First-principles data

hexagonal B2 Ho1 Ru3 in P6/mmm was studied in r2SCAN, where its Drude plasma frequency equals 4.50 eV, its rms electron group velocity at E_F equals 4.16 ×10⁵ m/s, its ρ_0 × λ equals 11.2 ×10⁻¹⁶ Ω m², its lowest plasma frequency ω_p equals 3.94 eV, its largest intraband plasma frequency equals 5.45 eV and its best-axis ρλ equals 8.79 ×10⁻¹⁶ Ω m². Within r2SCAN, tetragonal Ag2 Au1 Sc3 in P4/mmm is found to have a Drude plasma frequency of 5.24 eV, an rms electron group velocity at E_F of 5.72 ×10⁵ m/s, a ρ_0 × λ of 10.6 ×10⁻¹⁶ Ω m², a lowest plasma frequency ω_p of 4.92 eV, a largest intraband plasma frequency of 5.39 eV and a best-axis ρλ of 9.82 ×10⁻¹⁶ Ω m². tetragonal Pt2 V1 Zn1 in P4/mmm was studied in r2SCAN, where its Drude plasma frequency equals 4.15 eV, its rms electron group velocity at E_F equals 5.10 ×10⁵ m/s, its ρ_0 × λ equals 15.8 ×10⁻¹⁶ Ω m², its lowest plasma frequency ω_p equals 4.15 eV, its largest intraband plasma frequency equals 4.16 eV and its best-axis ρλ equals 15.3 ×10⁻¹⁶ Ω m². MgAgAuIn in F-43m was studied in r2SCAN, where its Drude plasma frequency equals 7.90 eV, its rms electron group velocity at E_F equals 14.1 ×10⁵ m/s and its ρ_0 × λ equals 11.6 ×10⁻¹⁶ Ω m². Within r2SCAN, monoclinic Cu1 Ga6 Mg2 in C2/m is found to have a Drude plasma frequency of 7.61 eV, an rms electron group velocity at E_F of 11.2 ×10⁵ m/s, a ρ_0 × λ of 9.90 ×10⁻¹⁶ Ω m², a lowest plasma frequency ω_p of 6.33 eV, a largest intraband plasma frequency of 8.36 eV and a best-axis ρλ of 8.43 ×10⁻¹⁶ Ω m². Within r2SCAN, rhombohedral Ge4 Pd3 in R-3m is found to have a Drude plasma frequency of 6.31 eV, an rms electron group velocity at E_F of 8.42 ×10⁵ m/s, a ρ_0 × λ of 11.2 ×10⁻¹⁶ Ω m², a lowest plasma frequency ω_p of 5.23 eV, a largest intraband plasma frequency of 6.78 eV and a best-axis ρλ of 9.60 ×10⁻¹⁶ Ω m². AuZr2O2 in I4/mmm was studied in r2SCAN, where its Drude plasma frequency equals 4.12 eV, its rms electron group velocity at E_F equals 4.80 ×10⁵ m/s, its ρ_0 × λ equals 14.6 ×10⁻¹⁶ Ω m², its lowest plasma frequency ω_p equals 2.54 eV, its largest intraband plasma frequency equals 4.71 eV and its best-axis ρλ equals 11.4 ×10⁻¹⁶ Ω m². Within r2SCAN, Sc3Pt in Pnma is found to have a Drude plasma frequency of 1.83 eV, an rms electron group velocity at E_F of 1.56 ×10⁵ m/s, a ρ_0 × λ of 25.8 ×10⁻¹⁶ Ω m², a lowest plasma frequency ω_p of 1.57 eV, a largest intraband plasma frequency of 2.13 eV and a best-axis ρλ of 18.7 ×10⁻¹⁶ Ω m².